First-principles data

CaRhPdB2 (space group F222) | DFT (r2SCAN) | ρ: 6.08 g/cm³ | E_coh: 5.31 eV/atom | density of states at the Fermi level: 0.26 per eV per atom
YbIrSn (space group P-62m) | DFT (r2SCAN) | ρ: 12.86 g/cm³ | energy relative to competing phases: 7 meV per atom | E_coh: 4.90 eV/atom | density of states at the Fermi level: 0.93 per eV per atom
Cs2KLaAs2 (space group Ibam) | DFT (r2SCAN) | ρ: 3.92 g/cm³ | energy relative to competing phases: 8 meV per atom | E_coh: 2.88 eV/atom
half-Heusler ZrIrSb | DFT (r2SCAN) | ρ: 10.61 g/cm³ | energy relative to competing phases: -350 meV per atom | E_coh: 6.21 eV/atom